When Cr3 N1 Pt1 in Pm-3m is calculated with DFT (PBEsol) (remark: not the ground state; doubtful), the DOS within ~0.2 eV of E_F is 1.446 states/eV per atom.
When Cd1 Eu4 S1 Te4 in R3m is calculated with r2SCAN meta-GGA, the DOS within ~0.2 eV of E_F is 1.158 states/eV per atom, the spin polarization near the Fermi level is 99.92 % and the highest spin moment of any atom is 6.934 Bohr magnetons.
When Ge1 Ti1 in Pnma (on the lattice of TiSi) is calculated with DFT (PBEsol), the DOS within ~0.2 eV of E_F is 0.265 states/eV per atom.
We ran HSE06 hybrid DFT on Zr2InN in R3m and found that its DOS within ~0.2 eV of E_F is 0.344 states/eV per atom and its mean Fermi speed is 5.108 10⁵ m/s.
When In1 Ni5 in P-62m (on the lattice of Cu5In) is calculated with DFT (PBEsol), the DOS within ~0.2 eV of E_F is 1.436 states/eV per atom, the spin polarization near the Fermi level is -59.58 % and the highest spin moment of any atom is 0.471 Bohr magnetons.
We ran LDA (VWN) on Cd2 Ti1 in P4/nmm (remark: doubtful) and found that its DOS within ~0.2 eV of E_F is 0.648 states/eV per atom.
We ran r2SCAN meta-GGA on Co1 Ga2 Ni1 in P4/mmm and found that its DOS within ~0.2 eV of E_F is 0.415 states/eV per atom and its mean Fermi speed is 4.768 10⁵ m/s.
We ran HSE06 hybrid DFT on AlScGa in P63/mmc and found that its DOS within ~0.2 eV of E_F is 0.579 states/eV per atom.
When Si1 W1 in P213 is calculated with HSE06 hybrid DFT, the DOS within ~0.2 eV of E_F is 0.436 states/eV per atom.
We ran DFT (PBEsol) on Nb1 Ta1 Zn1 in P4/nmm and found that its DOS within ~0.2 eV of E_F is 0.945 states/eV per atom, its free-carrier plasma energy averaged over all directions is 4.401 eV, its ω_p (basal plane) is 4.829 eV, its ħω_p,c is 3.387 eV, its orientationally averaged ρλ figure of merit is 10.62 10⁻¹⁶ Ω m² and its ρλ perpendicular to the c-axis is 8.893 10⁻¹⁶ Ω m².
When SrLaZn3In in P3m1 is calculated with vdW-DF2, the DOS within ~0.2 eV of E_F is 0.840 states/eV per atom.
When W2MoPd in P4/mmm is calculated with PBEsol+SOC, the DOS within ~0.2 eV of E_F is 0.912 states/eV per atom and the mean Fermi speed is 3.400 10⁵ m/s.
When Mg2LuZn4 in I4/mmm is calculated with HSEsol+SOC, the DOS within ~0.2 eV of E_F is 0.294 states/eV per atom.
We ran DFT (PBEsol) on ordered Mo0.375W0.625 in I-4m2 (on the lattice of Nb3W5) and found that its DOS within ~0.2 eV of E_F is 0.538 states/eV per atom.
We ran mBEEF on Ti2Al in Immm and found that its DOS within ~0.2 eV of E_F is 0.689 states/eV per atom and its mean Fermi speed is 2.583 10⁵ m/s.
When As1 Ba1 P1 Rh2 in I4mm is calculated with HSE06 hybrid DFT, the DOS within ~0.2 eV of E_F is 0.430 states/eV per atom.